Relaxed structures from a DFT study of the aqueous cleavage of the Si-O bond of Si(SiH3)3-OH (a cluster model of silicon) by water; 3 further explicit waters

They can include metastable forms and fragments. Learned potentials proposed many of the starting structures.

The reactants' complex (18 H, 5 O and 4 Si atoms, singlet), relaxed in B3LYP-D4 in a continuum of water:
27
pbc="F F F"
Si 1.231 -1.464 0.708
Si -0.929 -1.085 -0.152
Si -1.204 -2.347 -2.12
Si -2.509 -1.715 1.466
O -1.184 0.544 -0.453
O 2.691 1.919 -0.938
O 0.374 1.599 -2.308
O 1.906 2.49 1.61
O -0.815 2.218 1.695
H 1.455 -0.679 1.952
H 1.388 -2.909 1.029
H 2.283 -1.088 -0.275
H -2.582 -2.203 -2.663
H -0.954 -3.785 -1.834
H -0.243 -1.899 -3.164
H -2.318 -3.149 1.812
H -3.897 -1.527 0.966
H -2.341 -0.902 2.701
H -0.619 0.956 -1.174
H 2.421 2.118 -0.004
H 3.163 1.074 -0.886
H 0.525 0.962 -3.024
H 1.253 1.698 -1.854
H 0.921 2.412 1.681
H 2.103 3.412 1.835
H -1.115 1.719 2.47
H -1.006 1.629 0.926

The products' complex (18 H, 5 O and 4 Si atoms, singlet), relaxed in B3LYP-D4 in a continuum of water:
27
pbc="F F F"
Si -1.982 -0.014 -2.628
Si -0.939 -0.805 -0.67
Si -1.589 -3.02 -0.239
Si -1.604 0.558 1.134
O 1.671 2.9 0.702
O 2.165 -1.429 1.397
O 0.727 -0.815 -0.852
O 1.784 1.484 -1.609
O 2.085 1.011 2.628
H -3.456 0.019 -2.432
H -1.518 1.364 -2.945
H -1.678 -0.888 -3.793
H -1.208 -3.916 -1.363
H -0.95 -3.527 1.005
H -3.065 -3.071 -0.069
H -0.96 0.127 2.403
H -1.255 1.985 0.896
H -3.08 0.461 1.3
H 0.763 3.218 0.82
H 3.061 -1.7 1.147
H 1.323 0.967 3.226
H 1.143 0.045 -1.163
H 1.696 -1.264 0.543
H 1.214 1.921 -2.261
H 1.732 2.051 -0.794
H 1.795 2.221 1.415
H 2.125 0.117 2.203

An intermediate (18 H, 5 O and 4 Si atoms, singlet), relaxed in B3LYP-D4 in a continuum of water:
27
pbc="F F F"
Si 2.831 -1.045 0.004
Si 0.699 -0.069 -0.319
Si 0.334 1.098 -2.343
Si 1.429 1.994 0.809
O -0.042 -1.585 -0.928
O -2.659 -1.771 0.971
O -1.253 1.388 2.866
O -2.603 -1.819 -1.742
O -0.626 -0.208 0.914
H 3.934 -0.044 -0.038
H 3.178 -2.129 -0.962
H 2.87 -1.667 1.362
H -1.091 1.545 -2.371
H 1.168 2.325 -2.488
H 0.536 0.277 -3.573
H 0.452 3.133 0.826
H 2.614 2.517 0.06
H 1.893 1.876 2.231
H 0.486 -1.973 -1.641
H -2.832 -1.874 0
H -2.474 -2.666 1.296
H -1.526 2.283 2.608
H -0.587 1.519 3.559
H -2.907 -0.979 -2.119
H -1.637 -1.683 -1.546
H -0.801 0.46 1.65
H -1.384 -0.902 0.917

An intermediate (18 H, 5 O and 4 Si atoms, singlet), relaxed in B3LYP-D4 in a continuum of water:
27
pbc="F F F"
Si -0.179 -1.721 -1.932
Si 0.152 -0.704 0.286
Si 2.493 -0.662 -0.002
Si -0.774 -2.591 1.383
O -0.893 0.697 -0.266
O 1.468 2.609 2.07
O -0.846 3.071 0.714
O 0.288 0.194 1.825
O -2.039 1.086 -2.575
H 0.365 -1.008 -3.135
H 0.532 -3.038 -1.911
H -1.593 -2.058 -2.302
H 2.866 0.569 -0.761
H 2.958 -1.819 -0.817
H 3.3 -0.646 1.253
H 0.033 -3.055 2.55
H -2.112 -2.211 1.928
H -0.994 -3.775 0.505
H -1.309 0.778 -1.181
H -1.546 3.241 1.365
H 0.001 3.075 1.23
H -2.702 0.427 -2.838
H -0.896 1.621 0.184
H -0.549 0.426 2.259
H 1.162 1.666 1.996
H 2.255 2.671 1.507
H -1.442 1.158 -3.338

An intermediate (18 H, 5 O and 4 Si atoms, singlet), relaxed in B3LYP-D4 in a continuum of water:
27
pbc="F F F"
Si 2.321 -0.448 -1.481
Si 0.786 -0.476 0.483
Si -0.743 -1.829 -0.702
Si 2.383 -1.711 1.705
O 0.82 1.249 0.34
O -0.325 -0.206 1.922
O -2.815 1.599 -0.915
O -0.536 2.311 -1.703
O -2.602 0.976 1.465
H 3.623 0.264 -1.236
H 2.746 -1.798 -1.981
H 1.784 0.23 -2.71
H -1.819 -2.48 0.108
H -0.036 -2.921 -1.433
H -1.454 -1.026 -1.744
H 3.507 -0.82 2.125
H 2.992 -2.784 0.866
H 1.894 -2.368 2.956
H 0.386 1.697 1.085
H -0.53 -1.027 2.392
H -1.712 0.53 1.666
H -1.879 1.913 -1.27
H -3.064 0.801 -1.415
H 0.057 1.96 -0.981
H -0.427 3.274 -1.695
H -2.642 1.768 2.023
H -2.713 1.322 0.127
